Simulation summary

Task: estimate the r2SCAN result for Ni1 Rh2 Sb1 in No. 139.
Answer: density of electronic states g(E) within roughly 0.2 eV on either side of the Fermi level 0.891 states/eV per atom, mean carrier speed at the Fermi energy 3.130 10⁵ m/s, spin polarization ratio near the Fermi energy -61.82 % and largest on-site spin moment 0.721 Bohr magnetons

Q: What does r2SCAN give for Co2 Sn1 Y1 in No. 139 (with the lattice vectors of YRh2Sn)?
A: The density of electronic states g(E) within roughly 0.2 eV on either side of the Fermi level is 1.040 states/eV per atom, the mean carrier speed at the Fermi energy is 2.525 10⁵ m/s, the spin polarization ratio near the Fermi energy is -60.65 % and the largest on-site spin moment is 1.555 Bohr magnetons.

Task: estimate the rev-vdW-DF2 result for Al1 Cu1 Pd1 Zr1 in No. 216.
Answer: density of electronic states g(E) within roughly 0.2 eV on either side of the Fermi level 0.404 states/eV per atom and mean carrier speed at the Fermi energy 4.463 10⁵ m/s

Q: What does vdW-DF-cx give for Ag1 Cu1 Hf4 in No. 123?
A: The density of electronic states g(E) within roughly 0.2 eV on either side of the Fermi level is 0.523 states/eV per atom.

Q: What does HSE06 give for Hf1 N3 Ti2 in No. 71 (with the lattice vectors of Ti2NbN3)?
A: The density of electronic states g(E) within roughly 0.2 eV on either side of the Fermi level is 0.299 states/eV per atom.

Q: What does r2SCAN give for LaIrCu in Imma?
A: The density of electronic states g(E) within roughly 0.2 eV on either side of the Fermi level is 0.454 states/eV per atom, the Drude plasma energy ħω_p averaged over directions is 3.263 eV and the direction-averaged ρλ is 20.11 10⁻¹⁶ Ω m².

Task: estimate the r2SCAN result for Ir3 Pd1 Y4 in No. 123.
Answer: density of electronic states g(E) within roughly 0.2 eV on either side of the Fermi level 0.487 states/eV per atom

Q: What does PBEsol give for V7Pt in Im-3m?
A: The density of electronic states g(E) within roughly 0.2 eV on either side of the Fermi level is 0.918 states/eV per atom, the modulus of rigidity (Hill average) is 72.32 GPa, the polycrystalline Young's modulus (Hill) is 195.7 GPa, the C11 is 364.9 GPa, the C12 is 149.6 GPa and the C44 is 55.13 GPa.

Q: What does TM give for I6 Rb1 V1 in No. 12?
A: The density of electronic states g(E) within roughly 0.2 eV on either side of the Fermi level is 0.664 states/eV per atom, the spin polarization ratio near the Fermi energy is 42.30 % and the largest on-site spin moment is 1.208 Bohr magnetons.

Task: estimate the PBEsol result for Al5 Nb3 in No. 65.
Answer: density of electronic states g(E) within roughly 0.2 eV on either side of the Fermi level 0.472 states/eV per atom, modulus of rigidity (Hill average) 78.49 GPa, polycrystalline Young's modulus (Hill) 198.9 GPa, VRH Poisson's ratio 0.267, polycrystalline longitudinal sound velocity 6.803 km/s and transverse wave speed c_T in a polycrystalline solid 3.834 km/s

Task: estimate the r2SCAN result for Mo1 N1 in No. 194 ((10-10) biaxial strain, ε = +2.4%).
Answer: density of electronic states g(E) within roughly 0.2 eV on either side of the Fermi level 0.376 states/eV per atom, E_strain 26.97 meV/atom and average of the two in-plane principal stresses (tension taken as positive) 17.34 GPa

Task: estimate the PBEsol result for In1 Mn2 P2 in No. 65 (remark: not the ground state).
Answer: density of electronic states g(E) within roughly 0.2 eV on either side of the Fermi level 0.731 states/eV per atom, spin polarization ratio near the Fermi energy -16.94 % and largest on-site spin moment 1.367 Bohr magnetons

Task: estimate the LAK result for NiAs-type SnCu in P63/mmc.
Answer: density of electronic states g(E) within roughly 0.2 eV on either side of the Fermi level 0.311 states/eV per atom and mean carrier speed at the Fermi energy 11.80 10⁵ m/s

Task: estimate the PBEsol result for Ta3FeRh2 in P4/mmm.
Answer: density of electronic states g(E) within roughly 0.2 eV on either side of the Fermi level 0.961 states/eV per atom, modulus of rigidity (Hill average) 74.32 GPa, polycrystalline Young's modulus (Hill) 203.4 GPa, C11 384.4 GPa, C12 175.0 GPa and C13 202.8 GPa

Task: estimate the LDA result for Ag1 Ti1 in No. 51.
Answer: density of electronic states g(E) within roughly 0.2 eV on either side of the Fermi level 1.359 states/eV per atom, mean carrier speed at the Fermi energy 2.412 10⁵ m/s, spin polarization ratio near the Fermi energy -7.99 % and largest on-site spin moment 0.375 Bohr magnetons

Q: What does PBEsol give for SrLaZn2Si2 in P-3m1 (remark: doubtful: the average over energy may be far from the value at the Fermi level itself, and can even change the other way)?
A: The density of electronic states g(E) within roughly 0.2 eV on either side of the Fermi level is 0.425 states/eV per atom.

Q: What does HISS give for cubic BaFeO3 in Pm-3m (-1.2% biaxial strain in the (111) plane)?
A: The density of electronic states g(E) within roughly 0.2 eV on either side of the Fermi level is 0.084 states/eV per atom, the spin polarization ratio near the Fermi energy is 100 %, the largest on-site spin moment is 3.823 Bohr magnetons, the E_strain is 4.306 meV/atom and the average of the two in-plane principal stresses (tension taken as positive) is -4.814 GPa.

Task: estimate the rMS-RPBEl result for C3 Ge1 Si4 in No. 215 ((001) biaxial strain, ε = -0.8%).
Answer: density of electronic states g(E) within roughly 0.2 eV on either side of the Fermi level 0.137 states/eV per atom, E_strain 1.534 meV/atom and average of the two in-plane principal stresses (tension taken as positive) -2.373 GPa

Task: estimate the optB86b-vdW result for Al1 Si1 Sr1 Zn2 in No. 44.
Answer: density of electronic states g(E) within roughly 0.2 eV on either side of the Fermi level 0.219 states/eV per atom

Task: estimate the TM result for TiAl2 in P6222 (on the lattice of TiSi2).
Answer: density of electronic states g(E) within roughly 0.2 eV on either side of the Fermi level 1.259 states/eV per atom

Q: What does HSE06 give for B1 Hf2 Te1 in No. 166?
A: The density of electronic states g(E) within roughly 0.2 eV on either side of the Fermi level is 0.331 states/eV per atom and the mean carrier speed at the Fermi energy is 6.384 10⁵ m/s.

Q: What does PBEsol give for Ba2Pt3Ga in Pmm2?
A: The density of electronic states g(E) within roughly 0.2 eV on either side of the Fermi level is 0.530 states/eV per atom, the modulus of rigidity (Hill average) is 21.97 GPa, the polycrystalline Young's modulus (Hill) is 59.86 GPa, the VRH Poisson's ratio is 0.362, the polycrystalline longitudinal sound velocity is 3.165 km/s and the transverse wave speed c_T in a polycrystalline solid is 1.470 km/s.

Task: estimate the PBEsol result for Ru1 Zn6 in No. 225.
Answer: density of electronic states g(E) within roughly 0.2 eV on either side of the Fermi level 0.409 states/eV per atom, modulus of rigidity (Hill average) 56.42 GPa, polycrystalline Young's modulus (Hill) 146.8 GPa, C11 165.4 GPa, C12 101.5 GPa and C44 82.50 GPa

Q: What does LDA give for CoW in Pm-3m (remark: not the ground state)?
A: The density of electronic states g(E) within roughly 0.2 eV on either side of the Fermi level is 1.723 states/eV per atom, the largest on-site spin moment is 0.000 Bohr magnetons and the spin polarization ratio near the Fermi energy is -33.26 %.

Task: estimate the PBEsol result for rock-salt ScS in No. 225 (under uniaxial strain of -1.5% in the [001] direction).
Answer: density of electronic states g(E) within roughly 0.2 eV on either side of the Fermi level 0.496 states/eV per atom, mean carrier speed at the Fermi energy 7.612 10⁵ m/s, E_strain 3.560 meV/atom and uniaxial stress (tension positive) -4.531 GPa

Q: What does r2SCAN give for Au2 Zn1 Zr1 in No. 123?
A: The density of electronic states g(E) within roughly 0.2 eV on either side of the Fermi level is 0.575 states/eV per atom, the mean carrier speed at the Fermi energy is 6.364 10⁵ m/s, the Drude plasma energy ħω_p averaged over directions is 6.455 eV, the Drude plasma frequency for light polarized in the basal plane is 7.004 eV, the direction-averaged ρλ is 9.011 10⁻¹⁶ Ω m² and the (ρλ)_ab is 7.402 10⁻¹⁶ Ω m².

Task: estimate the PBEsol result for VRuPdAu in Pmmm.
Answer: density of electronic states g(E) within roughly 0.2 eV on either side of the Fermi level 0.863 states/eV per atom, mean carrier speed at the Fermi energy 2.757 10⁵ m/s, spin polarization ratio near the Fermi energy 51.12 %, modulus of rigidity (Hill average) 112.1 GPa, polycrystalline Young's modulus (Hill) 290.5 GPa and largest on-site spin moment 0.691 Bohr magnetons

Q: What does HSE12s give for Cr3 Ge2 Sn1 in No. 191?
A: The density of electronic states g(E) within roughly 0.2 eV on either side of the Fermi level is 0.419 states/eV per atom.

Task: estimate the LDA+SOC result for Au1 Bi1 In1 in No. 216.
Answer: density of electronic states g(E) within roughly 0.2 eV on either side of the Fermi level 0.552 states/eV per atom

Task: estimate the PBEsol result for P1 Pd1 Sr1 in No. 109 (ε = -1.5% along [100], all other strain components zero).
Answer: density of electronic states g(E) within roughly 0.2 eV on either side of the Fermi level 0.417 states/eV per atom, E_strain 1.903 meV/atom and uniaxial stress (tension positive) -1.953 GPa

Task: estimate the PBEsol+D3 result for AgCu2SbTe4 in I-42m (-1.5% biaxial strain in the (110) plane).
Answer: density of electronic states g(E) within roughly 0.2 eV on either side of the Fermi level 0.262 states/eV per atom

Q: What does r2SCAN+D3(BJ)+SOC give for Ba2 F1 N2 in No. 15?
A: The density of electronic states g(E) within roughly 0.2 eV on either side of the Fermi level is 0.363 states/eV per atom.